rev-vdW-DF2 on r2SCAN+rVV10 geometries run on one Br atom on free-standing monolayer h-BN with a six-atom hole (one ring) whose 6 rim atoms each carry one H, where it lands finished: net spin moment = 1 μB
RPBE on r2SCAN+rVV10 geometries run on Sr adatom on free-standing O-doped 1H-MoTe2 monolayer (one upper-face Te replaced by O) (remark: not checked against measurements) finished: barrier to pass through the sheet from where it lands (from above) = 2.81 eV, barrier to pass through the sheet from where it lands (from below) = 1.68 eV
r2SCAN+rVV10//rev-vdW-DF2 run on reaction AlH(CH3)2* → Al(CH3)2* + H* on Al-terminated γ-TiAl(110) precovered with 7.3 I per nm², 1.37 nm² of surface per periodic cell (remark: this method puts whole depositions too far uphill; the surface itself rearranges; the layer rearranges into a lower form than its reference; an adsorbed state may be short-lived; the layer has a lower arrangement that the search missed; the search may have missed a lower arrangement of the layer; may include a further rebuilding of the surface; the slab's lower magnetic state isn't used) finished: reaction energy (each species adsorbed separately) = -1.01 eV
rev-vdW-DF2 run on CO adsorbed on Si-terminated PtSi(011) (axes b < a < c) precovered with 12.7 Pt per nm², 1.58 nm² cell (remark: the surface itself rearranges; the layer rearranges into a lower form than its reference; an adsorbed state may be short-lived; the layer has a lower arrangement that the search missed; the layer is metastable) finished: net Bader charge on the adsorbate = -0.15 e, work function change on adsorption = 0.13 eV, highest harmonic wavenumber of the adsorbate = 1851 cm-1
PBEsol ΔSCF on HSE06 geometries run on SiO2-on-GaN heterostructure with (1-100) substrate orientation, Ga atom (bonded to 3 N at 1.99 to 2.02 Å; 0.0 Å from the defect's centre; 0.6 Å into the GaN from the interface) at a Ga dangling bond (backed by three N) (charge 0; spin moment 1 μB; 0.6 Å into the GaN from the interface) in a stack (remark: atoms' shifts narrowly missed their lab check; one small model of the interface) finished: initial-state part of the Ga 2p shift (relative to the mean line inside the GaN without the defect) = -0.20 eV, final-state (screening) part of the Ga 2p shift (relative to the mean line inside the GaN without the defect) = -0.03 eV
DD-PBE0 on HSE06 geometries run on monoclinic HfO2, Nb_{Hf}-Ba_{Hf} pair, charge -2, spin 1/2, about C1 symmetry, nucleus: O with 3 Hf at 2.02 to 2.38 Å, 1 O at 2.32 Å and 1 Nb at 2.38 Å, 2.38 Å from the atom with the most spin finished: isotropic ¹⁷O hyperfine coupling a = -0.76 MHz, axial ¹⁷O hyperfine coupling b (A∥ = a + 2b) = -2.40 MHz, quadrupole coupling eQVzz/h of ¹⁷O = 1.64 MHz, net spin on the atom (in its Voronoi cell) = 0.023 electrons
RPBE//rev-vdW-DF2 run on reaction Cu(hfac)(cod)(g) + 2 Al(C2H5)3(g) → CuAl(s) + Al(C2H5)2(hfac)(g) + cod(g) + 2 C2H4(g) + 2 C2H6(g), cod: 1,5-cyclooctadiene, hfac: hexafluoroacetylacetonate (remark: this method missed its lab check, putting depositions too far uphill) finished: electronic reaction energy = -2.46 eV, reaction free energy with each gas at 1 bar (200 °C) = -4.28 eV, reaction free energy with each gas at 1 bar (300 °C) = -4.64 eV, reaction free energy with each gas at 1 bar (400 °C) = -4.99 eV
HSE06 run on monoclinic ZrO2 [P21/c], Ti_{Zr}-N_{O} pair, charge 0, spin 1/2, on the O site with 3 Zr at a mean 2.09 Å, about C1 symmetry, nucleus: Ti with 6 O at 1.86 to 2.35 Å and 1 N at 1.96 Å, part of the defect, 1.96 Å from the atom with the most spin (remark: transition-metal guests' couplings missed their lab check; this charge is never the stable one; much of the isotropic part may be the PAW potential's error; the orbital term is left out, and may be large) finished: isotropic ⁴⁷Ti hyperfine coupling a = 4.25 MHz
r2SCAN run on O vacancy close to the GaN(0001)/Al2SiO5 interface, 0.8 Å into the amorphous Al2SiO5 from interface 1, the Ga face, (0001), of GaN against Al2SiO5, total charge 0, reaction: the O vacancy + H2 → 2 H on its cations (remark: one path at one site in one model; the reactants have a lower arrangement; only H's modes are counted, with one too many at the saddle; not checked against measurements) finished: zero-point correction to the forward barrier (with hydrogen) = -0.069 eV, zero-point correction to the forward barrier (with deuterium) = -0.049 eV, zero-point correction to the reverse barrier (with hydrogen) = -0.057 eV, zero-point correction to the reverse barrier (with deuterium) = -0.041 eV, zero-point correction to the reaction energy (with hydrogen) = -0.012 eV, zero-point correction to the reaction energy (with deuterium) = -0.008 eV
r2SCAN on HSE06 geometries run on InGaZnO4 [P2/m], Co on Ga's site, Ga and Zn ordered in rows, charge -1, spin 3/2, about Cs symmetry, nucleus: O with 1 Co at 2.02 Å and 3 In at 2.16 to 2.19 Å, 2.02 Å from the atom with the most spin finished: quadrupole coupling eQVzz/h of ¹⁷O = 0.49 MHz, net spin on the atom (in its Voronoi cell) = 0.057 electrons
r2SCAN ΔSCF run on wurtzite GaN [P63mc], F_{N}-Be_{Ga} pair, charge -1, atom: F with 1 Be at 1.63 Å and 1 Ga at 1.97 Å, part of the defect (remark: such values missed their lab check, which had only other elements) finished: core-level F 1s binding-energy shift (relative to F on N's site at charge +2) = -2.53 eV, initial-state part of the F 1s shift (relative to F on N's site at charge +2) = -2.94 eV, final-state (screening) part of the F 1s shift (relative to F on N's site at charge +2) = 0.41 eV
RPBE//rev-vdW-DF2 run on reaction Ru(hfac)2(CO)2* + O* → Ru(hfac)2(CO)* + CO2* on Ru(0001) precovered with 5.0 O per nm², 1.59 nm² cell, hfac: hexafluoroacetylacetonate (remark: the barrier may be too high, as the path starts above the reactants' lowest state; a lower path, on which other bonds change too, may exist; the clean surface's cell may differ in width) finished: energy of the transition state less that on the clean surface, both relative to the gas = 1.87 eV
r2SCAN+rVV10 run on Al2 cluster adsorbed on clean TaC(100), lowest-energy structure lying parallel to the surface finished: shortest Al-Al distance within the cluster = 2.85 Å, shortest distance to a surface C atom = 2.01 Å, net Bader charge on the cluster = 1.15 e, net Hirshfeld spin moment on the cluster = 0.0 μB, adhesion energy against the free cluster frozen in this shape (positive if bound) = 5.63 eV
HISS run on near-interface Si_C defect in SiO2/4H-SiC(1-100), 1.0 Å into the 4H-SiC from interface 2, at a site bonded to 4 Si, Fermi level at the VBM of 4H-SiC, against Si and graphite (remark: one site in one model; its rebonding leaves an atom further out short of a bond; not checked against measurements) finished: formation energy (charge +2) = 3.22 eV
PBE0-D3(BJ)/SMD//B3LYP-D4 run on aqueous cleavage of the Si-O bond of Si(OH)3-OCH3 (a cluster model of deposited SiO2) by H3PO4, 3 added explicit waters, c(etchant) = 1 mol/L, along the associative path (remark: this method missed its lab check; in ωB97M-V/SMD it lies below a neighboring minimum, so is no barrier from that side) finished: Gibbs energy of the first transition state relative to the separated reactants (Si-O forms, 25 °C) = 49.1 kJ/mol, Gibbs energy of the third transition state relative to the separated reactants (Si-O breaks, 25 °C) = 46.9 kJ/mol
LDA run on an uncharged 180° domain wall in an SnS-type monolayer of Ge2SSe (Ge and S above, Ge and Se below), started on a row with a lower metal, two walls per 6 cells (remark: not checked against measurements; the wall may be at a saddle, and functionals differ widely) finished: wall energy (negative if stripes are preferred) = 40.23 meV/Å, peak polar displacement between the walls as a share of the uniform layer's = 0.81